First-principles data

[ωB97M-V//ωB97X-D3(BJ)] gaseous ReO2H, name: hydridodioxorhenium (remark: the singlet is spin-contaminated, so the true gap may differ much; a ground state's spin is unsure): singlet–triplet splitting ΔEST (singlet minus triplet, no ZPE) = 0.12 eV
[LAK on r2SCAN geometries] 4H-SiC (P63mc) with a substitutional P concentration of 1.0×10²¹/cm³ (2.08% of Si lattice sites), neutral dopant in a periodic supercell, quasi-cubic site with 4 C neighbors, undoped r2SCAN lattice parameters, 3m site symmetry, without SOC (remark: the same calculation in HSE06 missed its lab check; another form is close in energy, and other methods may prefer it): optical effective mass of the undoped host in the rigid-band approximation at the same electron concentration = 0.443 mₑ, bare plasma frequency ωp of the pristine host under rigid-band n-type doping to the same carrier density = 1.77 eV
[RPBE//rev-vdW-DF2] CH2CCHCCH2(ads) → CH2CCHCCH(ads) + H(ads) on NiSi(111) with mixed Ni/Si termination (remark: the surface itself rearranges): activation energy from the adsorbed reactant = 1.38 eV
[r2SCAN+rVV10] OH-terminated amorphous SiO2 (4.1 OH nm⁻²), 1-octanethiol adsorbed, 2.90 nm² surface unit cell (remark: not checked against measurements; one patch of a glass that a learned potential made; the slab has a lower form): energy change on adsorption of the intact molecule (negative if bound) = -1.04 eV
[scalar-relativistic Hartree-Fock] single gas-phase pair of neutral C and Tc atoms, energies in the center-of-mass system, collision at zero impact parameter, lowest state found (remark: not checked against measurements): classical turning point at 1 eV = 1.374 Å, classical turning point at 3 eV = 1.305 Å, classical turning point at 10 eV = 1.173 Å, classical turning point at 30 eV = 1.011 Å, classical turning point at 100 eV = 0.808 Å, classical turning point at 300 eV = 0.608 Å
[r²SCAN] Σ37 (743)[-111] symmetric tilt grain boundary in bcc Mo (remark: may depend on the cell's size): maximum interstitial hole radius (hole center to nearest nucleus) = 2.03 Å
[RPBE on rescaled rev-vdW-DF2 geometries] O-doped Ir(100) (one substitutional O in the topmost layer), structural relaxation displaces oxygen from the site (remark: the same calculation in rev-vdW-DF2 missed its lab check on pure metals; the real surface reconstructs, unlike this one; metastable, as the impurity lies lower away from the site): O-for-Ir substitutional energy with μ(O) = E(H2O, gas) − E(H2, gas) and μ(Ir) = E(solid Ir) per atom = 1.27 eV, E_seg (vs. equivalent site 3.8 Å deep, negative when this site is preferred) = -3.31 eV
[a collision-limit estimate on PBE0-D3(BJ)] the gas-phase reaction SbCl3(NHMe2) → SbCl3 + HNMe2 (remark: not checked against measurements): log10 of an upper bound on the high-pressure rate constant in s⁻¹ at 200 °C = 11.5, log10 of an upper bound on the high-pressure rate constant in s⁻¹ at 300 °C = 12.7
[rev-vdW-DF2] CH3C* on Ru/Si-terminated RuSi(110) (CsCl-type), 0.97 nm² surface supercell (remark: a forced packing, past saturation): Φ at 11.3 adsorbates per nm² = 3.28 eV, adsorbate Bader charge, averaged over the adlayer, at 11.3 adsorbates/nm² = -1.12 e, Φ at 12.3 adsorbates per nm² = 3.14 eV, adsorbate Bader charge, averaged over the adlayer, at 12.3 adsorbates/nm² = -1.11 e
[HSE06 ΔSCF] ZnO(11-20) capped with amorphous Al2O3, O atom (bonded to 3 Al at 1.82 to 1.89 Å; 1.9 Å into the amorphous Al2O3 from the interface) in a stack (remark: atoms' shifts narrowly missed their lab check; one small model of the interface; includes this model's interface dipole): O 1s binding energy shift relative to the average inside the ZnO layer = 0.48 eV
[HSE06 on r2SCAN geometries] InGaZnO4 in a low-density amorphous state at 4.75 g/cm³, O atom (bonded to 1 In, 1 Ga and 1 Zn; to 2 In, 1 Ga and 1 Zn without the defect; 3.72 Å from the defect) at an O vacancy (charge +2; the missing O was bonded to 1 In and 2 Ga; nearest metals Ga at 1.9 Å, Ga at 2.0 Å, In at 2.4 Å, Ga at 3.3 Å and Ga at 3.5 Å) (remark: such values missed their lab check; a learned potential made the glass): ¹⁷O quadrupole coupling C_Q (eQV_zz/h) = 4.36 MHz
[transition-state theory on optB88-vdW//r2SCAN+rVV10] bare W(110), reaction [C3H9O3Si]* + HfCl4 → Cl* + [C3H9O3Si]HfCl3* at a full inhibitor layer of trimethoxy(phenyl)silane (bound by SiPh(OMe)3 → SiC9H13O3* + ½ H2; 1.3 per nm²), 1.48 nm² cell, gas at 10 Pa (remark: not checked against measurements; a lower path may exist; from a constrained structure, not a true saddle; the top may be a constrained point on the way into the layer; with estimated vibrations): log10 of the rate constant from the adsorbed state in s⁻¹ at 250 °C = 8.5